Calculated properties

* melt-quenched amorphous InGaZnO4 (quench rate 3 K/ps), O atom (bonded to 1 In, 1 Ga and 1 Zn; 3.23 Å from the defect) at interstitial H (charge -1; as H on metal; nearest metals In at 1.8 Å, Zn at 1.9 Å, Zn at 2.1 Å, Zn at 2.3 Å and In at 3.2 Å): r2SCAN (remark: not checked against measurements; a learned potential made the glass; usually not the lowest form at this charge; includes a lasting rearrangement of the glass; without the cell's charged background, about 0.2 eV higher per unit of positive charge; with the core hole its sign may differ) initial-state O 1s core-level shift (CLS) from the mean O binding energy in the defect-free film -0.51 eV, defect-induced initial-state shift in the O 1s binding energy of the same atom 0.02 eV